DFT results

Sr2AgAl (space group Amm2, no. 38) by HSE06 → V/N 33.6 Å³ per atom
Yb4Ag3PtSb4 (space group P-43m, no. 215) by PBEsol → bulk modulus B0 70 GPa
VFeSb (space group P63/mmc), +1.5% uniaxial strain along [1-100] by HSE06 → electronic DOS in a window of about ±0.2 eV centered on the Fermi energy 0.446 states/eV per atom
Sr2ZnO2Cl2 (space group C2/m) by MACE-MPA-0 (machine-learned potential) → formation enthalpy -2.40 eV per atom
ordered ScSe0.5S0.5 (space group R-3m, no. 166) by PBEsol → formation enthalpy -1.87 eV per atom
V4WRu (space group Cmmm, no. 65), -3% (001) biaxial strain by r2SCAN → V/N 13.1 Å³ per atom
Mn3FeAl4 (space group P4/mmm, no. 123) by r2SCAN (remark: doubtful: it relaxed to a cell whose proportions differ from the given one's by over 8%) → single-crystal elastic constant C13 98.29 GPa, single-crystal elastic constant C33 87.37 GPa, single-crystal elastic constant C44 128.4 GPa, largest single-site spin moment (m_max) 2.862 μ_B, ν_VRH 0.251, longitudinal acoustic velocity (polycrystalline average) 6.021 km s⁻¹
Zr3GaC (space group Pm-3m, no. 221) by PBEsol → formation enthalpy -0.60 eV per atom
Ti2RuPtGa2 (space group P-6m2) by r2SCAN → ab-plane electron-phonon resistivity at room temperature 34.35 μΩ cm, c-axis electron-phonon resistivity at room temperature 28.81 μΩ cm, total EPC strength λ 0.575, electron mean free path λ (300 K) 3.981 nm
Na4BaSb2 (space group R-3m) by AM05 → V/N 31.4 Å³ per atom
ordered BeSn0.5Ge0.5PAs (space group C2, no. 5) by PBEsol (remark: doubtful) → average high-frequency dielectric constant 12.29, long-wavelength index of refraction (isotropic average) 3.505
ZrCoGe (space group P4/nmm, no. 129) by r2SCAN → electronic DOS in a window of about ±0.2 eV centered on the Fermi energy 0.765 states/eV per atom